First-principles data

[PBE] Mg5STe4 in R3m: atomic volume = 32.0 Å^3/atom
[PBE] rhombohedral As2MgMn in R3m: atomic volume = 24.3 Å^3/atom
[SevenNet-l3i5 (machine-learned potential)] hexagonal GeSn in P6_3mc: formation energy per atom = 0.01 eV/atom
[PET-OMat-S (machine-learned potential)] trigonal C3HfTaV in P-3m1, -0.8% uniaxial strain along [0001]: atomic volume = 10.9 Å^3/atom
[r2SCAN] monoclinic Co2InSb in P2_1 (remark: doubtful: it includes the strain energy of another functional's geometry): formation energy per atom = 0.25 eV/atom
[r2SCAN] orthorhombic MoO12W3 in Pmm2, -0.8% biaxial strain in the (001) plane: atomic volume = 13.9 Å^3/atom
[PBEsol] tetragonal Cs3NbO8 in I-42m: VRH shear modulus G = 11.56 GPa, VRH-averaged elastic modulus E = 30.71 GPa, elastic tensor component C11 = 63.78 GPa, elastic tensor component C12 = 22.38 GPa, elastic tensor component C13 = 15.64 GPa
[r2SCAN+D3(BJ)] trigonal MoReSe3Te in P3m1, at 6 GPa: atomic volume = 19.8 Å^3/atom